Simulation summary

the Ca2La2O5/4H-SiC interface was studied in dielectric-dependent PBE0 (remark: a learned potential made the glass), where its theoretical Eg (insulator) equals 5.056 eV.
Within dielectric-dependent PBE0, the Be0.7Ta0.3O0.88N0.38/4H-SiC interface (remark: a learned potential made the glass) is found to have a theoretical Eg (insulator) of 4.705 eV.
Within dielectric-dependent PBE0, the Zr0.7Al0.3O1.85/4H-SiC interface (remark: a learned potential made the glass) is found to have a theoretical Eg (insulator) of 6.030 eV.
Within dielectric-dependent PBE0, the Y0.7La0.3O1.09N0.27/Si interface (remark: a learned potential made the glass; this method failed its lab check) is found to have a theoretical Eg (insulator) of 3.739 eV.
Within dielectric-dependent PBE0, the BO0.91N0.39/InAs interface (remark: a learned potential made the glass; this method failed its lab check) is found to have a theoretical Eg (insulator) of 8.107 eV.
the Zr0.7P0.3O1.31N0.56/1L WSe2 interface was studied in dielectric-dependent PBE0 (remark: a learned potential made the glass; this method failed its lab check), where its theoretical Eg (insulator) equals 4.482 eV.
amorphous Zn0.8Zr0.2O1.2 on GaN was studied in dielectric-dependent PBE0 (remark: a learned potential made the glass), where its theoretical Eg (insulator) equals 3.835 eV.
amorphous Ga0.9Si0.1O1.55 on 4H-SiC was studied in dielectric-dependent PBE0 (remark: a learned potential made the glass), where its theoretical Eg (insulator) equals 5.165 eV.
Within dielectric-dependent PBE0, the Si0.7Ta0.3O2.15/InP interface (remark: a learned potential made the glass; this method failed its lab check) is found to have a theoretical Eg (insulator) of 8.035 eV.
Within dielectric-dependent PBE0, the Zr0.8Al0.2O1.38N0.35/GaN interface (remark: a learned potential made the glass) is found to have a theoretical Eg (insulator) of 4.418 eV.
Within dielectric-dependent PBE0, the Si0.5Ta0.5O1.93N0.21/4H-SiC interface (remark: a learned potential made the glass) is found to have a theoretical Eg (insulator) of 6.152 eV.
Within dielectric-dependent PBE0, the Y0.9Hf0.1O1.55/GaN interface (remark: a learned potential made the glass) is found to have a theoretical Eg (insulator) of 5.746 eV.
Within dielectric-dependent PBE0, the AlO0.6N0.6/4H-SiC interface (remark: a learned potential made the glass) is found to have a theoretical Eg (insulator) of 4.696 eV.
the Tb0.8Sr0.2O1.4/4H-SiC interface was studied in dielectric-dependent PBE0 (remark: a learned potential made the glass; 4f levels left out), where its theoretical Eg (insulator) equals 5.173 eV.
Within dielectric-dependent PBE0, amorphous Si0.7Ge0.3O2 on GaN (remark: a learned potential made the glass) is found to have a theoretical Eg (insulator) of 8.155 eV.
amorphous SnO2 on GaN was studied in dielectric-dependent PBE0 (remark: a learned potential made the glass), where its theoretical Eg (insulator) equals 2.888 eV.
Within dielectric-dependent PBE0, the Al0.6B0.4O1.5/SiGe interface (remark: a learned potential made the glass; this method failed its lab check) is found to have a theoretical Eg (insulator) of 8.324 eV.
Within dielectric-dependent PBE0, the Ge2Sc2O7/Si interface (remark: a learned potential made the glass; this method failed its lab check) is found to have a theoretical Eg (insulator) of 5.991 eV.
amorphous Nb2O5 on Si was studied in dielectric-dependent PBE0 (remark: a learned potential made the glass; this method failed its lab check), where its theoretical Eg (insulator) equals 5.268 eV.
the Al0.7Ta0.3O1.54N0.17/Si interface was studied in dielectric-dependent PBE0 (remark: a learned potential made the glass; this method failed its lab check), where its theoretical Eg (insulator) equals 6.074 eV.
Within dielectric-dependent PBE0, the Tm0.7Al0.3O0.91N0.39/SiGe3 interface (remark: a learned potential made the glass; this method failed its lab check; 4f levels left out) is found to have a theoretical Eg (insulator) of 4.201 eV.
the Mg0.8Nb0.2O1.11N0.12/GaN interface was studied in dielectric-dependent PBE0 (remark: a learned potential made the glass), where its theoretical Eg (insulator) equals 5.410 eV.
the AlInO3/GaN interface was studied in dielectric-dependent PBE0 (remark: a learned potential made the glass), where its theoretical Eg (insulator) equals 4.252 eV.
Within dielectric-dependent PBE0, the Ga0.6P0.4O1.9/GaN interface (remark: a learned potential made the glass) is found to have a theoretical Eg (insulator) of 7.233 eV.
amorphous Ho0.9Ta0.1O1.6 on 4H-SiC was studied in dielectric-dependent PBE0 (remark: a learned potential made the glass; 4f levels left out), where its theoretical Eg (insulator) equals 5.775 eV.
Within dielectric-dependent PBE0, the Hf0.8La0.2O1.9/In2AsP interface (remark: a learned potential made the glass; this method failed its lab check) is found to have a theoretical Eg (insulator) of 6.216 eV.
amorphous Al0.6Ga0.4O0.91N0.39 on GaN was studied in dielectric-dependent PBE0 (remark: a learned potential made the glass), where its theoretical Eg (insulator) equals 4.357 eV.
the Al0.7Tm0.3O1.5/1L WSe2 interface was studied in dielectric-dependent PBE0 (remark: a learned potential made the glass; this method failed its lab check; 4f levels left out), where its theoretical Eg (insulator) equals 6.552 eV.
Within dielectric-dependent PBE0, the Hf0.6Al0.4O1.8/Si interface (remark: a learned potential made the glass; this method failed its lab check) is found to have a theoretical Eg (insulator) of 6.584 eV.
Within dielectric-dependent PBE0, the Y0.9Ta0.1O1.6/1L MoSe2 interface (remark: a learned potential made the glass; this method failed its lab check) is found to have a theoretical Eg (insulator) of 5.731 eV.
Within dielectric-dependent PBE0, the HfO2/InP interface (remark: a learned potential made the glass; this method failed its lab check) is found to have a theoretical Eg (insulator) of 6.233 eV.
Within dielectric-dependent PBE0, the Tm0.6Ta0.4O1.9/GaN interface (remark: a learned potential made the glass; 4f levels left out) is found to have a theoretical Eg (insulator) of 5.860 eV.